The reaction O-SiH3* + NH3 → O-SiH2(NH2)* + H2 (co-reactant's ligand exchange; following O-H* + SiH3(NiPr2) → O-SiH3* + HNiPr2; the grafted Si is bonded to one O of the surface) on silanol-terminated SiO$_{2}$(101) in the α-cristobalite structure, α$_{OH}$ = 4.9 OH/nm² (single silanols only) (1.63 nm² simulation cell) was studied in rev-vdW-DF2//r²SCAN+rVV10 (remark: r2SCAN+rVV10 missed its lab check on barriers; a higher saddle may lie on the way), where its activation barrier (from the adsorbed state) equals 1.23 eV, its transition-state energy (relative to the separated reactants) equals 0.53 eV and its reverse barrier (from the adsorbed products) equals 1.48 eV.
The reaction Si-H* + Si3H8 → Si-SiH2(SiH3)* + SiH4 on dimerized Si(100)-(2×1) surface saturated with one H atom per dimer atom (1.18 nm² periodic slab model) was studied in HSE06-D3(BJ)//r²SCAN+rVV10 (remark: r2SCAN+rVV10 missed its lab check on barriers), where its activation barrier (from the adsorbed state) equals 2.23 eV and its transition-state energy (relative to the separated reactants) equals 1.56 eV.
The etch step (*N)SiF3 + FNO(g) → *N(NO) + SiF4(g) (FNO breaking the last Si-N back bond; once the site has reacted with 2 HF) on non-crystalline Si$_{3}$N$_{4}$ with areal densities of 4.3 fluorine atoms/nm² and 4.3 NH groups/nm² (surface Si with pre-reaction bonds to F of 1.57, 1.58 and 1.58 Å and to N of 1.67 Å, of which the 1.67 Å one breaks, lateral cell area 1.16 nm²) was studied in RPBE//r²SCAN+rVV10 (remark: r2SCAN+rVV10 missed its lab check on barriers; a lower path may exist; its edge-sharing tetrahedra may be unusually reactive; one patch of a glass that a learned potential made; one site of one small amorphous model; the surface is metastable, as it has a lower form), where its activation barrier (from the adsorbed state) equals 0.62 eV, its transition-state energy (relative to the separated reactants) equals 0.72 eV, its reverse barrier (from the adsorbed products) equals 1.45 eV and its overall barrier (largest rise from any state to a later one, desorption included) equals 0.72 eV.